Computed values

HSE gives wurtzite-structure AlN with 25% of its cation sites occupied by Yb (zero stress, one Al36Yb12N48 special quasirandom structure (SQS)) (remark: the same calculation in r2SCAN+rVV10 missed its lab check) an electromechanical coupling factor kt² of 13.2 %.
r2SCAN+rVV10 gives wurtzite-structure GaN with 16.7% of its cation sites occupied by In (zero stress, one Ga40In8N48 special quasirandom structure (SQS)) (remark: not checked against measurements) an electromechanical coupling factor kt² of 2.2 %.
GGA-PBEsol gives wurtzite Al0.75Sc0.25N with Be on 12.5% of the cation sites and compensating vacancies on 4.17% of the N sites (stress-free, one quasi-random Al30Sc12Be6N46 cell) (remark: the same calculation in r2SCAN+rVV10 missed its lab check; functionals disagree widely) an electromechanical coupling factor kt² of 20.2 %.
DFT-LDA gives wurtzite-structure AlN containing 16.7 at.% zinc and 16.7 at.% hafnium relative to total cations (zero stress, one Al32Zn8Hf8N48 special quasirandom structure (SQS)) (remark: the same calculation in r2SCAN+rVV10 missed its lab check) an electromechanical coupling factor kt² of 14.9 %.
r²SCAN predicts that wurtzite-structure AlN with 8.33% of its cation sites occupied by B ((0001) film, -1% epitaxial strain, one Al44B4N48 SQS supercell) (remark: the same calculation in r2SCAN+rVV10 missed its lab check) has an electromechanical coupling factor kt² of 3.3 %.
DFT-LDA gives wurtzite-structure GaN containing 6.25 at.% magnesium and 2.08 at.% tungsten relative to total cations (zero stress, one Ga44Mg3WN48 special quasirandom structure (SQS)) (remark: not checked against measurements) an electromechanical coupling factor kt² of 2.2 %.
r2SCAN+rVV10 gives wurtzite Al0.75Sc0.25N with Ga on 16.7% of the cation sites (stress-free, one quasi-random Al28Sc12Ga8N48 cell) (remark: this method missed its lab check) an electromechanical coupling factor kt² of 12.9 %.
GGA-PBEsol gives wurtzite-structure Al0.67Sc0.33N with 2.08% of its cation sites occupied by In (zero stress, one Al31Sc16InN48 special quasirandom structure (SQS)) (remark: the same calculation in r2SCAN+rVV10 missed its lab check) an electromechanical coupling factor kt² of 23.4 %.